First-principles data

* alpha-Si3N4 in P31c, Gd on Si's site, on the 6c site with 4 N neighbours at a mean 1.74 Å: r2SCAN distance from the Gd atom to its nearest neighbour, N (charge -3) 2.14 Å, displacement of the Gd atom from the lattice site (charge -3) 0.35 Å